First-principles data

Cs$_{2}$SnCl$_{2}$I$_{2}$ [I4/mmm, No. 139], under biaxial strain of +0.8% in the (100) plane by r2SCAN meta-GGA → strain energy 0.554 meV atom⁻¹, average of the two in-plane principal stresses (tension taken as positive) 0.253 GPa
ordered Hf$_{0.75}$Ti$_{0.25}$C [Pmmm, No. 47] by DFT-LDA → N(E) within ~0.2 eV of E$_{F}$ 0.140 states/eV per atom
ordered In$_{2.5}$Ga$_{0.5}$S$_{4}$ [I$\bar{4}$, No. 82], -1% uniaxial deformation along [110] by DFT (PBEsol) → mean atomic volume 23 Å^3/atom
Pt3Rh [Pm-3m], on the lattice of Mn3Rh by HSE12 → calculated energy gap 0.0 eV
Zr$_{2}$TiCu [P4/mmm, No. 123] by HSE06 hybrid DFT → frequency of the lowest Γ-point optical mode (negative values denote imaginary frequencies) 120.9 cm^-1
Rh$_{2}$PtNiAl$_{4}$ [R$\bar{3}$m, No. 166] by r2SCAN meta-GGA → a 4.208 Å, cell parameter along the c axis 20.65 Å, theoretical density 8.925 g/cm³, average distance from each atom to its closest neighbor 2.526 Å
In$_{2}$Ga$_{2}$AlP$_{5}$ [Imm2, No. 44] by DFT (PBEsol) → calculated energy gap 1.4 eV
Ba$_{2}$PdO$_{4}$ [Cmmm, No. 65] by DFT (PBEsol) (remark: doubtful: the gap is so narrow that the bands may be crossed or inverted) → calculated minimum direct band gap 0.238 eV
LaPtNiAl [R3m, No. 160] by PET-OMat-S (machine-learned potential) → bulk modulus B$_{0}$ 86 GPa
SrHfV$_{2}$O$_{8}$ [P$\bar{3}$m1, No. 164] by r²SCAN+D3(BJ) → E$_{f}$ -3.1 eV/atom
L12 Ni$_{3}$Fe [Pm$\bar{3}$m, No. 221], under biaxial strain of -1.2% in the (001) plane by EAM (force field) → strain energy 1.682 meV atom⁻¹, average of the two in-plane principal stresses (tension taken as positive) -2.111 GPa
Mg$_{2}$Sc$_{2}$MoWO$_{8}$ [C2/m, No. 12], -1.5% uniaxial deformation along [010] by HSE06 hybrid DFT (remark: not the ground state) → magnetic moment per atom 0.0 μB/atom
SnGe3Se4 [Pm] by rVV10 → effective mass of electrons 0.32 m_0
Cd$_{4}$PbS$_{5}$ [R3m, No. 160], in the unit cell of Cd$_{4}$HgS$_{5}$ by HSE06 hybrid DFT → calculated minimum direct band gap 2.278 eV
TiMn$_{2}$Ga [Fm$\bar{3}$m, No. 225], under biaxial strain of -1.2% in the (001) plane by r²SCAN+rVV10 (remark: doubtful) → magnetic moment per atom 1.1 μB/atom
CaNi3Al2 [P6/mmm] by LAK (remark: doubtful) → N(E) within ~0.2 eV of E$_{F}$ 0.385 states/eV per atom